Simulation summary

| crystal | case | theory | remark | result |
|---|---|---|---|---|
| GaN(0001), with OH on three in four of the top Ga atoms and H2O on the rest | etch step *Ga + *OH + HF(g) + HF(g) → *Ga-F + HF(g) + H2O(g) (HF turning OH into H2O, with a second HF as the proton's relay), 1.05 nm² cell | HSE06-D3(BJ)//r2SCAN+rVV10 | not checked against measurements; other bonds change too; the polar slab has an unscreened field; the surface is metastable, as it has a lower form | co-adsorption energy of both molecules before reaction (negative if bound) -1.22 eV |
| β-Si3N4(0001) with NH2 and NH coverages of 6.0 and 6.0 nm⁻² | etch step (*N)SiF3 + HF(g) + MeOH(g) → *NH + CH3OH(g) + SiF4(g) (HF breaking the last Si-N back bond, with MeOH as the proton's relay; once the site has reacted with 2 HF; the site also has a dative bond), simulation box with 1.50 nm² in-plane area | HSE06-D3(BJ)//r2SCAN+rVV10 | not checked against measurements; the reference surface relaxed to a lower form | co-adsorption energy of both molecules before reaction (negative if bound) -1.21 eV; reaction energy (from the separated reactants to the separated products) -0.46 eV |
| silanol-terminated SiO2(101) in the α-cristobalite structure, α_OH = 4.9 OH/nm² (single silanols only) | reaction O-Si(OEt)3* + H2O + H2O → O-Si(OH)(OEt)2* + EtOH + H2O (co-reactant's ligand exchange; following O-H* + Si(OEt)4 → O-Si(OEt)3* + EtOH; the grafted Si is bonded to one O of the surface), slab model with a 1.63 nm² lateral cell | r2SCAN+rVV10 | not checked against measurements | co-adsorption energy of both molecules before reaction (negative if bound) -1.25 eV; reaction energy (from the separated reactants to the separated products) 0.20 eV; reaction energy (from the separated reactants to the separated products, at the best site found) 0.11 eV; reaction energy (from the separated reactants to the adsorbed products, before desorption) -0.48 eV; desorption energy of both gaseous products 0.69 eV |
| H-terminated Si0.5Ge0.5(100)-(2×1) with one H per dimer atom | etch step (*Ge)(*Si)(*SiH)GeF + HF(g) + H2O(g) → (*Ge)(*SiH)GeF2 + *SiH + H2O(g) (HF breaking the Ge-Si back bond, with H2O as the proton's relay), Ge site, starting neighbours F 1.77 Å, Si 2.40 Å, Si 2.47 Å, Ge 2.44 Å, the 2.40 Å bond breaks, 1.22 nm² surface cell | r2SCAN+rVV10 | not checked against measurements; one random arrangement of the alloy | co-adsorption energy of both molecules before reaction (negative if bound) -1.08 eV; reaction energy (from the separated reactants to the separated products) -0.15 eV; reaction energy (from the separated reactants to the adsorbed products, before desorption) -0.63 eV; desorption energy of the gaseous product 0.48 eV |
| H2S-covered zinc-blende ZnS(110) (one H2S per top Zn), a third of them dissociated into SH and H | etch step *Zn + *SH + HCl(g) + H2O(g) → *Zn-Cl + H2O(g) + H2S(g) (HCl turning SH into H2S, with H2O as the proton's relay), periodic surface cell, 1.22 nm² in area | HSE06-D3(BJ)//r2SCAN+rVV10 | not checked against measurements; the reference surface relaxed to a lower form | co-adsorption energy of both molecules before reaction (negative if bound) -0.72 eV; reaction energy (from the separated reactants to the separated products) -0.31 eV; reaction energy (from the separated reactants to the separated products, at the best site found) -0.33 eV; reaction energy (from the separated reactants to the adsorbed products, before desorption) -0.29 eV |
| fluorinated ZnO(0001) (wurtzite) with a bridging-F coverage of 5.6 nm⁻² | etch step *ZnF + *O + HF(g) + H2O(g) → *ZnF-F + *O-H + H2O(g), where F is shared with Zn and Zn (HF splitting its H-F bond over ZnF and O, with H2O as the proton's relay), site with one O initially coordinated to four Zn (1.94, 2.01, 2.04, 2.05 Å), 1.08 nm² surface cell | r2SCAN+rVV10 | not checked against measurements; the polar slab has an unscreened field | co-adsorption energy of both molecules before reaction (negative if bound) -2.21 eV; reaction energy (from the separated reactants to the separated products) -1.02 eV; reaction energy (from the separated reactants to the adsorbed products, before desorption) -1.93 eV; desorption energy of the gaseous product 0.91 eV |
| amorphous Ta2O5 with 4.7 OH per nm² | etch step *Ta + *OH + HCl(g) + H2O(g) → *Ta-Cl + H2O(g) + H2O(g) (HCl turning OH into H2O, with H2O as the proton's relay), at a site with one Ta that starts bonded to O at 1.90, O at 1.90, O at 1.90, O at 2.04, O at 2.09 and O at 2.10 Å, 1.27 nm² cell | r2SCAN+rVV10 | not checked against measurements; one patch of a glass that a learned potential made; the surface is metastable, as it has a lower form | co-adsorption energy of both molecules before reaction (negative if bound) -1.24 eV; reaction energy (from the separated reactants to the separated products) 0.77 eV; reaction energy (from the separated reactants to the separated products, at the best site found) -0.42 eV; reaction energy (from the separated reactants to the adsorbed products, before desorption) -1.21 eV |
| Si(100)-(2×1):H,OH in which every dimer carries one OH and one H and every OH sits on the same side of the row | etch step (*Si)2(*SiH)Si(OH) + HF(g) + H2O(g) → (*Si)2SiF(OH) + *SiH2 + H2O(g) (HF breaking the Si-Si dimer bond, with H2O as the proton's relay), periodic surface cell, 1.18 nm² in area | rev-vdW-DF2//r2SCAN+rVV10 | not checked against measurements; the surface is metastable, as it has a lower form | co-adsorption energy of both molecules before reaction (negative if bound) -1.41 eV |